First-principles data

We ran MACE-MPA-0 (machine-learned potential) on PtNi2TeO6 (R3) and found that its volume is 11.8 Å³ per atom. When VTaO4 (Cmmm) (at 5 gigapascals) is calculated with PBEsol, the volume is 10.7 Å³ per atom. We ran r²SCAN on PbCdSe2 (R-3m) and found that its volume is 26.1 Å³ per atom. We ran PBE on MgZnO2 (R3m) (+1.2% uniaxial strain along [11-20]) and found that its volume is 12.3 Å³ per atom.